We ran r²SCAN on NbGe2 [I4/mmm] (elements: metals) and found that its formation energy of the most stable exchange antisite pair is 2.99 eV.
When Fe4Co [I4/mmm] is calculated with r²SCAN, the formation energy of the most stable exchange antisite pair is 0.09 eV.
We ran r²SCAN on Zr2Si [I4/mcm] (elements: metals) and found that its formation energy of the most stable exchange antisite pair is 4.31 eV.
We ran r2SCAN+rVV10 on W3Te2Se4 [P3m1] (elements: metals) and found that its formation energy of the most stable exchange antisite pair is 7.49 eV.
When Sc2FeCo5B2 [P4/mbm] (elements: metals) is calculated with r²SCAN, the formation energy of the most stable exchange antisite pair is 1.09 eV.
When Nb5Ge4 [Pnma] (elements: metals) is calculated with r²SCAN, the formation energy of the most stable exchange antisite pair is 3.04 eV.
When NaBaMnAlS4 [I-4] (elements: metals) is calculated with HSE, the formation energy of the most stable exchange antisite pair is 0.79 eV.
When MgRe2N4 [Pbcn] (elements: metals) is calculated with r²SCAN, the formation energy of the most stable exchange antisite pair is 7.71 eV.
When RbCuZrSeS2 [Cmcm] (elements: metals) is calculated with HSE, the formation energy of the most stable exchange antisite pair is 2.16 eV.
We ran r²SCAN on Co3Ni2Al3 [P4/mmm] (elements: metals) and found that its formation energy of the most stable exchange antisite pair is -0.09 eV.
We ran r²SCAN on K2ZnZrSeS3 [Cm] and found that its formation energy of the most stable exchange antisite pair is 1.75 eV.
We ran r²SCAN on Co3ZnSn2 [P6/mmm] (elements: metals) and found that its formation energy of the most stable exchange antisite pair is -0.38 eV.
When ordered CdTe0.25Se0.75 [I-42m] (elements: metals) is calculated with r²SCAN, the formation energy of the most stable exchange antisite pair is 3.87 eV.
When YFe3Co2 [P6/mmm] (elements: metals) is calculated with r²SCAN, the formation energy of the most stable exchange antisite pair is -0.03 eV.
When W5Si6 [I4/mmm] (elements: metals) is calculated with r²SCAN, the formation energy of the most stable exchange antisite pair is 3.35 eV.
We ran HSE on Ag2WS4 [I-42m] (elements: metals) and found that its formation energy of the most stable exchange antisite pair is 2.69 eV.